First-principles data

crystal  system  method  remark  result
β-Si$_3$N$_4$(0001) terminated with 6.0 OH nm⁻² and 6.0 NH nm⁻²  ordered monolayer of the silanetriol C11H26O4Si (O-H* + R-Si(OH)3 → O-Si(OH)2R* + H2O, R = 11-hydroxyundecyl), 1-molecule cell, 2 molecules/nm²  optB88-vdW on rev-vdW-DF2 geometries  this kind of calculation missed its lab check; such changes were mostly too negative; the silanes aren't cross-linked  change in work function on coating (the step in the vacuum level, with no band bending) -0.80 eV
a-TiO$_2$ slab with 4.1 surface OH per nm²  reaction [C5H7O2]* + HfCl4 → Cl* + [C5H7O2]HfCl3* at a full inhibitor layer of acetylacetone (enol) (bound by Hacac + OH* → C5H7O2* + H2O; 2.0 per nm²), 1.46 nm² supercell  optB88-vdW//r²SCAN+rVV10  not checked against measurements; a higher saddle may lie on the way; one patch of a glass that a learned potential made  transition-state energy (relative to the separated reactants) -0.71 eV; activation barrier (from the adsorbed state) 1.21 eV
amorphous InGaZnO$_4$ generated with a cooling rate of 270 K/ps  Zn atom (neighbours O at 1.96, 2.10, 2.17 and 2.19 Å; H at 1.65 Å; nearest metal Ga at 2.84 Å; 1.65 Å from the defect) at interstitial H (charge -1; as H on metal; nearest metals Zn at 1.6 Å, In at 1.9 Å, Zn at 2.9 Å, In at 3.1 Å and Ga at 3.2 Å)  r²SCAN ΔSCF  not checked against measurements; a learned potential made the glass; usually not the lowest form at this charge; without the cell's charged background, about 0.2 eV higher per unit of positive charge  core-level Zn 2p binding-energy shift (relative to its element's mean in the defect-free film) 0.24 eV
(CH3)2NNH2 adsorbate on an ε-TaN(10-11) slab with N termination  -  RPBE//rev-vdW-DF2  the same calculation in rev-vdW-DF2 missed its lab check  adsorption energy (negative if bound) -0.90 eV; formation energy (against CH4(g), NH3(g) and H2(g)) 3.01 eV
reaction CoCp(CO)* → Co(Cp)* + CO* on Si-terminated CoSi2(111)  -  r²SCAN+rVV10//rev-vdW-DF2  this method puts whole depositions too far uphill  reaction energy (each species adsorbed separately) -1.20 eV
Li and Ta co-doped wurtzite AlN (12.5% and 12.5% of cation sites, respectively)  no applied stress, one SQS realization with cell contents Al$_{36}$Li$_6$Ta$_6$N$_{48}$  r²SCAN+rVV10  -  effective coordination number of Al 3.8; mean bond length of Al 1.885 Å; effective coordination number of Ta 4.0; mean bond length of Ta 1.964 Å; effective coordination number of Li 3.7; mean bond length of Li 2.023 Å
inward diffusion of H at the Ni-terminated δ-Ni2Si(100) surface  axes b < a < c, 1.9 H atoms/nm², from its most stable site on the surface to that up to 2.15 Å deep, no tunneling  RPBE + harmonic transition-state theory on rescaled rev-vdW-DF2 geometries and vibrations  not checked against measurements  log10 of the rate constant in s⁻¹ (200 °C) 2.2; log10 of the rate constant in s⁻¹ (300 °C) 4.1; log10 of the rate constant in s⁻¹ (400 °C) 5.4
decomposition of surface-bound MoOBr to surface-bound MoBr and oxygen adatom on Mo(321)  -  rev-vdW-DF2  this method puts whole depositions too far uphill  reaction energy (each species adsorbed separately) -0.14 eV
gas-phase dissociative ionization e⁻ + GaEt2Cl → GaEtCl⁺ + C2H5 + 2 e⁻  -  CCSD(T)//ωB97X-D3(BJ)  not checked against measurements  thermochemical threshold energy at 0 K 9.90 eV
bond scission in a free La(NH$_2$)$_2$ molecule to form La(NH$_2$) and NH$_2$  -  r²SCAN-D4//ωB97X-D3(BJ)  not checked against measurements  bond dissociation energy at 0 K 3.72 eV
hydrogenated amorphous silicon carbonitride (SiCN:H) with 39% H (modelled as Si36N22C28H54)  reaction Si-CH3 + H2O → Si-OH + CH4 of one molecule with one Si-CH3 bond, at one 1.86 Å bond picked as typical, with the attacked Si bonded to 2 N and 2 C, and the leaving C to 3 H and 1 Si at angles of 110°, 110° and 113° to the bond  r²SCAN on r²SCAN+rVV10 geometries  the same calculation in r2SCAN+rVV10 missed its lab check on reaction energies; the glass is a bond-switching model  reaction energy (from the free gas and the empty glass, with the by-product removed to the gas, negative if favourable) -1.29 eV
180° domain wall on (010) in polar orthorhombic (Pca21) Hf$_{0.5}$Zr$_{0.5}$O$_2$  with the tetragonal pattern kept and the polar layers in register, cations ordered in planes that alternate along c, at +1% biaxial strain across the polar axis  r²SCAN+rVV10  not checked against measurements  wall energy 322.6 mJ/m²; barrier for the whole wall to move one step (with oxygen staying in its cation tetrahedron) 56.3 mJ/m²; field that removes the barrier for the whole wall to move at 0 K (with oxygen staying in its cation tetrahedron) 3.4 MV/cm; change in polarization across the wall (with oxygen staying in its cation tetrahedron) 100.6 μC/cm²; expansion across the wall 9 pm
Rh atom dissolved interstitially in amorphous Ir$_{45}$Ta$_{55}$  relaxation started from the biggest holes in the network, averaged over sites  r2SCAN  this method missed its lab check; a learned potential made the glass; single hops understate the barrier to diffusion  barrier of the easiest single hop 1.47 eV
self-standing CeO$_2$(111) film of 6 cationic layers derived from the bulk Fm-3m fluorite structure  without adsorbed species  r²SCAN+rVV10  not checked against measurements  surface stress along the cell's 7.67 Å edge (positive if tensile) 3.57 N/m; surface stress perpendicular to the cell's 7.67 Å edge (positive if tensile) 3.55 N/m; magnitude of the shear surface stress along the cell's 7.67 Å edge 0.00 N/m
In-Ga-Zn oxide (amorphous, 1:3:6 metal atomic ratio)  Zn atom (bonded to 4 O; 3.64 Å from the defect) at interstitial H (charge -1; as a hydroxyl; nearest metals Ga at 2.3 Å, Zn at 2.4 Å, Zn at 2.7 Å, Zn at 2.8 Å and In at 3.0 Å)  LAK on r²SCAN geometries  such values missed their lab check; a learned potential made the glass; metals trap two of the electrons, and in HSE06 such forms are almost never as stable as charge +1  quadrupole coupling C_Q of ⁶⁷Zn 21.3 MHz
amorphous Si2N2O with 1.7 NH2, 3.4 OH and 3.4 NH per nm²  reaction N-H* + GeH4 → N-GeH3* + H2, 1.18 nm² cell  HSE06-D3(BJ)//r²SCAN+rVV10  r2SCAN+rVV10 missed its lab check on barriers; its edge-sharing tetrahedra may be unusually reactive; one patch of a glass that a learned potential made; the slab has a lower form  activation barrier (from the adsorbed state) 1.84 eV; transition-state energy (relative to the separated reactants) 1.49 eV